the gas-phase dissociative ionization e⁻ + As(tBu) → As⁺ + tBu + 2 e⁻ was studied in B2GP-PLYP-D3(BJ)//ωB97X-D3(BJ) (remark: not checked against measurements; an atom's spin-orbit lowering may be too small), where its thermodynamic energy threshold E_thr at 0 K equals 11.73 eV.
The reaction Cl* + SiMe3(NMe2) → NMe2* + SiMe3Cl (SiMe3(NMe2) = (dimethylamino)trimethylsilane) on β-Si3N4(0001) terminated with 6.0 Cl/nm² and 6.0 NH/nm² (slab cell with a surface area of 1.50 nm²) was studied in r2SCAN+rVV10 (remark: this method missed its lab check on barriers; the saddle covers only part of the step), where its surface reaction barrier starting from the adsorbed state equals 3.67 eV and its E_TS relative to the separated reactants equals 3.26 eV.
Within ωB97X-D3(BJ), gaseous AuH⁺ (doublet, cation of: gold monohydride) is found to have a net atomic charge of gold in the Hirshfeld scheme of 0.89 e, a net atomic charge of hydrogen in the Hirshfeld scheme of 0.12 e, a Hirshfeld ρ_s(Au) of 0.83 and a Hirshfeld ρ_s(H) of 0.17.
Within DD-PBE0 on HSE06 geometries, the point defect Si(i) in Si-I (charge +1, spin 1/2, about C3v symmetry, nucleus: Si with 5 Si at 2.35 to 2.47 Å, 2.41 Å from the atom with the most spin, mean of 3 alike) (remark: this charge is never the stable one) is found to have a ∫(ρ↑ − ρ↓) dV over the atom's Voronoi cell of 0.042 electrons.